Calculated properties

Within HSE03, a neutral Al-on-Y antisite (next to 6 B, 12 Ni and 2 Y) in YNi3AlB (P6/mmm) (36-atom cell) is found to have a density of states within about 0.4 eV of the Fermi level of 0.441 states/eV per atom. Within HSE, a neutral nickel antisite on the rhodium site in Fe-Rh-Ni compound Fe4Rh4Ni5 (P-1) (26-atom simulation cell) is found to have a density of states within about 0.4 eV of the Fermi level of 0.310 states/eV per atom, a spin polarisation near the Fermi level of -33.90 %, a net spin moment of the cell of 41.93 μB and a largest spin moment on one atom of 3.526 μB. Within r²SCAN, a neutral vacancy on the silicon sublattice in VSi2 (vanadium disilicide) (I4/mmm) (27-atom simulation cell) is found to have a density of states within about 0.4 eV of the Fermi level of 0.523 states/eV per atom. A substitutional yttrium impurity at the strontium site in Sr-Mg-Ag compound SrMg6Ag2 (P4/mmm) (1 out of 4) was studied in HSE, where its density of states within about 0.4 eV of the Fermi level equals 0.358 states/eV per atom. A substitutional tellurium impurity at the phosphorus site in nickel indium phosphide Ni8In2P (P4/mmm) (1 out of 4) was studied in HSE12s, where its density of states within about 0.4 eV of the Fermi level equals 0.401 states/eV per atom. A substitutional tungsten impurity at the niobium site in Ta-Nb-Rh compound Ta5NbRh2 (P-4m2) (1 out of 4) was studied in HSE, where its density of states within about 0.4 eV of the Fermi level equals 0.492 states/eV per atom. ZrSc2Pt3Zn3 (Amm2) was studied in r2SCAN+D3(BJ)-ATM, where its density of states within about 0.4 eV of the Fermi level equals 0.657 states/eV per atom and its energy of mixing from ScPtZn and ZrPtZn in the P-62m structure equals 4.523 meV/atom. A neutral Ta vacancy in Sr2TaNbO6 (P4/mmm) (40-atom cell) was studied in HSE, where its density of states within about 0.4 eV of the Fermi level equals 0.130 states/eV per atom. Within GGA-PBEsol, As substituting for Si in Fe6CSi2 (P-62m) (1 in 6) is found to have a density of states within about 0.4 eV of the Fermi level of 0.838 states/eV per atom, a spin polarisation near the Fermi level of -54.45 %, a net spin moment of the cell of 33.64 μB and a largest spin moment on one atom of 2.103 μB. Within GGA-PBEsol, a substitutional silicon impurity at the germanium site in strontium copper platinum germanide SrCuPtGe2 (I-4m2) (1 out of 10) is found to have a density of states within about 0.4 eV of the Fermi level of 0.457 states/eV per atom. Within HSE, a neutral rhodium antisite on the ruthenium site in ruthenium rhodium telluride RuRhTe4 (P2_1/c) (24-atom simulation cell) is found to have a density of states within about 0.4 eV of the Fermi level of 0.488 states/eV per atom. Within GFN1-xTB (tight binding), a neutral Ge interstitial in SnGe5Si8 (R3m) (42-atom cell) is found to have a density of states within about 0.4 eV of the Fermi level of 0.199 states/eV per atom. Within r²SCAN, the Ca-Pt-Ga-Sn compound Ca3PtGa3Sn2 (P31m) is found to have a density of states within about 0.4 eV of the Fermi level of 0.355 states/eV per atom. Within r2SCAN+D4, Be substituting for Mg in AlB2-type MgB2 (P6/mmm) (1 in 24) is found to have a density of states within about 0.4 eV of the Fermi level of 0.202 states/eV per atom. The neutral lanthanum self-interstitial in La-Zn-Sn compound La5Zn2Sn (I4/mcm) (32-atom simulation cell) was studied in r2SCAN+SOC, where its density of states within about 0.4 eV of the Fermi level equals 0.933 states/eV per atom. Within GGA-PBEsol, HfZrAl4 (F-43m) is found to have a density of states within about 0.4 eV of the Fermi level of 0.373 states/eV per atom. Al2 Ga2 In2 N3 P3 (Pmm2) was studied in SG4, where its density of states within about 0.4 eV of the Fermi level equals 0.085 states/eV per atom. Within HISS, Ti (P6/mmm) is found to have a density of states within about 0.4 eV of the Fermi level of 0.544 states/eV per atom. A substitutional phosphorus impurity at the selenium site in Re1 S6 Se2 Ta3 (Cm) (1 out of 4) was studied in MS0, where its density of states within about 0.4 eV of the Fermi level equals 0.322 states/eV per atom. Within HSE, Sb substituting for Te (site 1 of 3) in Mo2V2S5Te3 (P3m1) (1 in 9) is found to have a density of states within about 0.4 eV of the Fermi level of 0.187 states/eV per atom, a spin polarisation near the Fermi level of 18.63 %, a net spin moment of the cell of 6.194 μB and a largest spin moment on one atom of 1.267 μB. the Ti-Co-Cu compound Ti2CoCu (P4mm) was studied in r²SCAN, where its density of states within about 0.4 eV of the Fermi level equals 0.847 states/eV per atom, its spin polarisation near the Fermi level equals -27.52 % and its largest spin moment on one atom equals 1.458 μB. A substitutional carbon impurity at the oxygen site (next to 2 Ta) in strontium tantalum niobium oxide Sr2TaNb4O9 (P4/mmm) (1 out of 18) was studied in r²SCAN, where its density of states within about 0.4 eV of the Fermi level equals 0.172 states/eV per atom. Within WC, a substitutional scandium impurity at the calcium site in Ca-La-Cd compound CaLaCd2 (Fm-3m) (x_Sc = 25%) is found to have a density of states within about 0.4 eV of the Fermi level of 0.834 states/eV per atom. Within rVV10, a neutral Se vacancy (site 5 of 6) in Mo2VSe6 (Cm) (27-atom cell) is found to have a density of states within about 0.4 eV of the Fermi level of 0.399 states/eV per atom, a net spin moment of the cell of 0.000 μB and a largest spin moment on one atom of 0.000 μB. Within GGA-PBEsol, Al substituting for Ge in Fe2Pt5Ge (Pbam) (1 in 4) is found to have a density of states within about 0.4 eV of the Fermi level of 1.009 states/eV per atom, a net spin moment of the cell of 0.002 μB and a largest spin moment on one atom of 3.110 μB. Within TASK, Nb substituting for Fe in FeSn2 (I4/mcm) (25% Nb) (remark: not the ground state) is found to have a density of states within about 0.4 eV of the Fermi level of 0.564 states/eV per atom, a spin polarisation near the Fermi level of -16.02 %, a net spin moment of the cell of 7.51 μB and a largest spin moment on one atom of 3.049 μB. A neutral sulfur antisite on the titanium site (next to 6 S) in Pt3 S5 Se5 Ti2 (P3m1) (45-atom simulation cell) was studied in v2-sregTM, where its density of states within about 0.4 eV of the Fermi level equals 0.233 states/eV per atom. A substitutional platinum impurity at the palladium site (site 4 of 5) in Mn-Pd-Cu compound MnPd14Cu (P4/mmm) (1 out of 28) was studied in r²SCAN, where its density of states within about 0.4 eV of the Fermi level equals 1.140 states/eV per atom, its spin polarisation near the Fermi level equals -14.52 %, its net spin moment of the cell equals 16.18 μB and its largest spin moment on one atom equals 4.251 μB. Within r²SCAN, a neutral vacancy on the niobium sublattice in Ti-Nb-Al compound TiNbAl2 (P4/mmm) (32-atom simulation cell) is found to have a density of states within about 0.4 eV of the Fermi level of 0.589 states/eV per atom. A neutral ruthenium antisite on the germanium site in lanthanum nickel ruthenium germanide LaNiRuGe2 (I-4m2) (25-atom simulation cell) was studied in vdW-DF2, where its density of states within about 0.4 eV of the Fermi level equals 0.687 states/eV per atom. Within v2-sregTM, the calcium rhodium nickel germanide Ca2RhNiGe2 (P-4m2) is found to have a density of states within about 0.4 eV of the Fermi level of 0.770 states/eV per atom. the hafnium tantalum tungsten carbide Hf2Ta2WC5 (R-3m) was studied in HSE, where its density of states within about 0.4 eV of the Fermi level equals 0.241 states/eV per atom.